crystal  space group  case  functional  remark  result
YSrF5  #123  -  r2SCAN  -  average electron effective mass 0.93 m_0
Cd3HgSe4  Pm  -1.2% biaxial strain in the (100) plane  PBEsol  -  atomic volume 27.9 Å³/atom
Zr2In2Se3S3  #6  -  r2SCAN  -  calculated density 5.017 g/cm^3; average distance from each atom to its closest neighbor 2.667 angstrom; unit cell dimension a 6.629 angstrom; lattice parameter b 6.420 angstrom; unit cell dimension c 6.670 angstrom; angle β between the conventional lattice vectors a and c 119.7 °
CdPb4S2Te3  #8  under 4 GPa  r2SCAN  -  directional harmonic mean hole mass ⟨1/m_h*⟩⁻¹ 0.186 m_0
ZnCdSr2O2Se2  #156  at the lattice parameters of Sr2CdZnO2S2  PBEsol  -  calculated electronic band gap 1.71 eV
C3H5AuFAs  #11  -  PBEsol+D3  doubtful: it includes the strain energy of another functional's geometry  ΔE_f 0.05 eV/atom
SbTeSe3  #11  under 3 GPa  PBEsol  doubtful: the cell's symmetry or starting geometry may have kept it from a lower structure  589 nm reflectivity 56.14 %; real part of the complex refractive index at 589 nm 3.800; k at 589 nm 3.408; real part of the complex refractive index at 193 nm 1.076; k at 193 nm 1.778
LiCa2AgCl6  R3  at 1 GPa  vdW-DF  -  atomic volume 25.7 Å³/atom
Hg8SeTe7  #25  -  Stillinger-Weber (force field)  without LO-TO splitting  maximum zone-center phonon frequency (no LO-TO splitting) 200 cm⁻¹
HgN2  #12  under 0.5 GPa  PBEsol  -  atomic volume 22.5 Å³/atom
HfPdP  P-62m  on the lattice of HfPdAs  HSE06  -  calculated electronic band gap 0.00 eV
Sn2TiWTe8  #12  -  PET-OMAD-S (machine-learned potential)  -  atomic volume 30.4 Å³/atom
NiCu3Pd4Mn  #42  under 2 GPa  PBEsol  -  atomic volume 12.8 Å³/atom
Ce2MnRuSi2  P-4m2  -  LDA  -  near-Fermi-level density of states (DOS, window half-width ≈ 0.2 eV) 1.725 states/eV per atom
CrCa2O3Br  #129  -  HSE06+D3(BJ)  not the ground state; doubtful  directional harmonic mean hole mass ⟨1/m_h*⟩⁻¹ 5.135 m_0
Pb2BiNaO6  #99  -  BLYP  -  atomic volume 17.9 Å³/atom
Al8PAs3Sb4  #5  -  r2SCAN  -  ΔE_f -0.43 eV/atom
Ta4Mo3  I4/mmm  +1% uniaxial strain along [100]  r2SCAN  -  near-Fermi-level density of states (DOS, window half-width ≈ 0.2 eV) 0.835 states/eV per atom; E_strained − E_unstrained 0.992 meV per atom; uniaxial stress (tension positive) 2.220 GPa
RuPt4NiSi4  Amm2  -0.5% uniaxial strain along [100]  r2SCAN  -  longest Ru–X distance (X = first-shell neighbor) 2.754 angstrom; mean lateral strain ε_lat 0.213 %
W2Nb5  #166  -  HISS  -  calculated electronic band gap 0.00 eV
MoFe2Pt3  P4/mmm  -2.4% biaxial strain in the (001) plane, other dimensions held  OFR2  -  near-Fermi-level density of states (DOS, window half-width ≈ 0.2 eV) 0.643 states/eV per atom; spin polarisation in the vicinity of the Fermi level -6.36 %; max. atomic spin moment m_s 2.876 μ_B
Bi2Ba3P4  #15  -  HSE06  -  calculated min. direct gap 1.302 eV
CrSCl (chromium sulfide chloride)  #156  -  r2SCAN+rVV10  -  net magnetization 1.00 μB per atom
VW2O6  #136  -  PBEsol  doubtful  C44 137.7 GPa; Poisson's ratio (Hill) 0.301; isotropic aggregate V_P 7.067 km/s; transverse sound velocity v_t of the polycrystalline aggregate 3.769 km/s; Debye temperature from elastic constants 571.1 K